Calculated properties

## ordered Hf₀.₅Zr₀.₅O₂ in No. 7, S_O center, at an O site coordinated by 2 Hf and 2 Zr (mean distance 2.19 Å), magnetic moment 1 μB in charge state +5 and 0 μB in charge state +4, metastable configuration in charge state +5
r²SCAN results
remark: it has rearranged away from the named sites; one charge is never the lowest (negative U); an unsure charge correction; one charge would lose its carrier to a band; a lower structure may be missing; such energies were too low in their lab check
Eem for electron capture at q = +5 (vertical, if radiative): 4.11 eV

## monoclinic gallium sesquioxide, Al_Ga–v_O pair, Ga site with 6 O neighbours at a mean 2.00 Å and O site with 4 Ga neighbours at a mean 2.01 Å, magnetic moment 0 μ_B at q = +2 and 1 μ_B at q = +1, metastable configuration at q = +1
HSE results
remark: one charge is never the lowest (negative U); it has rearranged away from the named sites; the pair isn't bound at some charges; the host also self-traps holes; such energies were too low in their lab check
photon energy of vertical emission on hole capture at charge +1, if radiative: 2.87 eV